{"formula": "HfTa2Nb3", "sg": "P4/mmm, No. 123", "xc": "DFT (r2SCAN)", "interband contribution to ε_2 at 3 eV": 15, "interband contribution to ε_2 at 5 eV": 18}
{"formula": "La5GeTe4", "sg": "I4/m, No. 87", "xc": "r²SCAN+rVV10", "interband contribution to ε_2 at 3 eV": 5.5, "interband contribution to ε_2 at 5 eV": 9.9}
{"formula": "Ca5Ir2Bi", "sg": "I4/mcm, No. 140", "xc": "DFT (r2SCAN)", "interband contribution to ε_2 at 3 eV": 11, "interband contribution to ε_2 at 5 eV": 5.5}
{"formula": "LaCu4Ga8", "sg": "I4/mmm, No. 139", "xc": "DFT (r2SCAN)", "interband contribution to ε_2 at 0.5 eV": 102, "interband contribution to ε_2 at 0.75 eV": 64, "interband contribution to ε_2 at 1 eV": 61, "interband contribution to ε_2 at 1.25 eV": 65, "interband contribution to ε_2 at 1.5 eV": 48, "interband contribution to ε_2 at 2 eV": 32}
{"formula": "Nb6AuAl", "sg": "Pm-3", "xc": "DFT (r2SCAN)", "interband contribution to ε_2 at 0.5 eV": 104, "interband contribution to ε_2 at 0.75 eV": 67, "interband contribution to ε_2 at 1 eV": 64, "interband contribution to ε_2 at 1.25 eV": 50, "interband contribution to ε_2 at 1.5 eV": 37, "interband contribution to ε_2 at 2 eV": 28}
{"formula": "RhAuZn2", "sg": "P4/mmm", "xc": "DFT (r2SCAN)", "interband contribution to ε_2 at 3 eV": 7.8, "interband contribution to ε_2 at 5 eV": 7.6}
{"formula": "Sc4Ag3Al", "sg": "P4/mmm, No. 123", "xc": "DFT (r2SCAN)", "interband contribution to ε_2 at 0.5 eV": 81, "interband contribution to ε_2 at 0.75 eV": 26, "interband contribution to ε_2 at 1 eV": 18, "interband contribution to ε_2 at 1.25 eV": 16, "interband contribution to ε_2 at 1.5 eV": 18, "interband contribution to ε_2 at 2 eV": 12}
{"formula": "Sc2ZrZn2", "sg": "P4/mbm, No. 127", "xc": "DFT (r2SCAN)", "interband contribution to ε_2 at 3 eV": 9.9, "interband contribution to ε_2 at 5 eV": 5.9}
{"formula": "Ag4GaAl2", "sg": "P3m1, No. 156", "xc": "DFT (r2SCAN)", "interband contribution to ε_2 at 3 eV": 9.1, "interband contribution to ε_2 at 5 eV": 3.6}
{"formula": "InGa4Bi", "sg": "F-43m, No. 216", "xc": "DFT (r2SCAN)", "interband contribution to ε_2 at 3 eV": 5.9, "interband contribution to ε_2 at 5 eV": 1.5}
{"formula": "Y2Cu7Ga3", "sg": "P2/m, No. 10", "xc": "DFT (r2SCAN)", "interband contribution to ε_2 at 0.5 eV": 100, "interband contribution to ε_2 at 0.75 eV": 58, "interband contribution to ε_2 at 1 eV": 24, "interband contribution to ε_2 at 1.25 eV": 17, "interband contribution to ε_2 at 1.5 eV": 14, "interband contribution to ε_2 at 2 eV": 7.9}
{"formula": "ZrTaCo2Ir2Zn2", "sg": "P-4m2, No. 115", "xc": "DFT (r2SCAN)", "interband contribution to ε_2 at 3 eV": 16, "interband contribution to ε_2 at 5 eV": 11}
{"formula": "Hf4TiRh5", "sg": "P4/mmm, No. 123", "xc": "DFT (r2SCAN)", "interband contribution to ε_2 at 3 eV": 12, "interband contribution to ε_2 at 5 eV": 13}
{"formula": "YScMgAl", "sg": "F-43m, No. 216", "xc": "DFT (r2SCAN)", "interband contribution to ε_2 at 3 eV": 12, "interband contribution to ε_2 at 5 eV": 7.6}
{"formula": "ZrNi4Zn", "sg": "F-43m", "xc": "DFT (r2SCAN)", "interband contribution to ε_2 at 0.5 eV": 124, "interband contribution to ε_2 at 0.75 eV": 72, "interband contribution to ε_2 at 1 eV": 42, "interband contribution to ε_2 at 1.25 eV": 44, "interband contribution to ε_2 at 1.5 eV": 38, "interband contribution to ε_2 at 2 eV": 18}
{"formula": "Ni20Sn3B6", "sg": "Fm-3m, No. 225", "xc": "DFT (r2SCAN)", "interband contribution to ε_2 at 3 eV": 14, "interband contribution to ε_2 at 5 eV": 7.7}